1. Cr(110) on Al-ended Nb2AlC(0001) (211 MAX structure): r2SCAN+rVV10 interfacial work of separation 3.77 J/m^2, adhesion work (no more than twice the surface energy of the metal) 3.77 J/m^2, contact angle 78.2 degrees, equilibrium interface separation d_eq 2.15 Å
2. holmium monosulfide (100)/magnesium oxide (100) stack: r2SCAN+rVV10 with HSE06 band edges (remark: this method failed a lab check: a barrier's change between two metals on one substrate; 4f levels left out) n-type SBH 1.77 eV, p-type SBH 4.92 eV
3. P3221 SiO2(10-10) on R-3m Sr3P2O8(0001): r2SCAN+rVV10 with HSE06 band edges band offset VBM(SiO2) − VBM(Sr3P2O8) -0.199 eV, band offset CBM(SiO2) − CBM(Sr3P2O8) 0.131 eV
4. nickel monoaluminide (110)/TaN-terminated ditantalum nitride (−12−11) interface: r2SCAN+rVV10 equilibrium interface separation d_eq 2.12 Å
5. gadolinium scandate (110)/GST124 (0001): r2SCAN+rVV10 interfacial work of separation 0.362 J/m^2, closest atomic contact across the interface 3.10 Å, interfacial dipole energy -0.296 eV
6. platinum silicide (100)/CZTSe (100): r2SCAN+rVV10 closest atomic contact across the interface 2.26 Å, interfacial dipole energy 0.248 eV
7. barium aluminate (0001)/manganese titanate (0001) heterojunction: r2SCAN+rVV10 with HSE06 band edges band offset VBM(BaAl2O4) − VBM(MnTiO3) -1.35 eV, band offset CBM(BaAl2O4) − CBM(MnTiO3) 0.927 eV
8. Fm-3m Cu(100) on P4/nmm BaZrN2(001): r2SCAN+rVV10 (remark: this method failed a lab check: work of separation) interfacial work of separation 1.01 J/m^2
9. InGaN (In fraction 0.3125)/In0.0625Al0.125Ga0.8125N interface on a (10−10) ZnO substrate: HSE06 + spin-orbit coupling (remark: this method failed a lab check: barrier for holes) band offset VBM(In0.3125Ga0.6875N) − VBM(In0.0625Al0.125Ga0.8125N) 0.285 eV
10. GaSb/In0.5Ga0.5As0.4375Sb0.5625 on GaSb(001): HSE06 + spin-orbit coupling band offset CBM(In0.5Ga0.5As0.4375Sb0.5625) − CBM(GaSb) -0.470 eV, band offset VBM(GaSb) − VBM(In0.5Ga0.5As0.4375Sb0.5625) 0.186 eV, theoretical energy gap of GaSb 0.589 eV, theoretical energy gap of In0.5Ga0.5As0.4375Sb0.5625 0.305 eV
11. Fm-3m NbN(100) on R-3m RbLaO2(0001): r2SCAN+rVV10 closest atomic contact across the interface 3.43 Å, interfacial dipole energy 1.47 eV
12. KErTe2 (10-14)/silicon (110) heterojunction: r2SCAN+rVV10 with HSE06 band edges (remark: 4f levels left out) band offset VBM(KErTe2) − VBM(Si) -0.657 eV, band offset CBM(KErTe2) − CBM(Si) -0.126 eV